Computed values

Compound & Space group & Case & Functional & Remark & Result \\
\hline
NaLi$_{2}$CrO$_{4}$ & I-42m & (100) surface plane, d$_{slab}$ = 7.5 Å & DFT-HSE06 & doubtful & calculated bandgap 1.11 eV \\
BaLa$_{2}$SnO$_{6}$ & P2$_{1}$/c & - & DFT-HSE06 & - & enthalpy of formation -2.79 eV per atom \\